First-principles data

ZrGaAlSi [I4/mmm] by DFT (r2SCAN) → density 5.38 g/cm³, cohesive energy 4.61 eV/atom, states at Fermi level 0.256 per eV per atom
CaSiH [R-3m] by r²SCAN+rVV10 → density 2.17 g/cm³, energy above competing phases 30 meV/atom, cohesive energy 3.67 eV/atom, states at Fermi level 0.14 per eV per atom
scheelite-type AgTcO$_{4}$ [I4$_{1}$/a] by r²SCAN+rVV10 → density 5.69 g/cm³, energy above competing phases -166 meV/atom, cohesive energy 4.78 eV/atom
MgAgSb [F-43m] by DFT (r2SCAN) → density 6.11 g/cm³, energy above competing phases 20 meV/atom, cohesive energy 2.64 eV/atom, states at Fermi level 0.12 per eV per atom